Computed values

1. Y3CTe (Cmcm), Gd substituting for Y (14-fold site), 1 in 18: r2SCAN spin polarisation near the Fermi level -1.74 %, largest spin moment on one atom 6.932 μB
2. (11-20)-oriented GdZnPO surface (R-3m), 3.9 Å thick: HSE06 net magnetic moment 1.75 μB/atom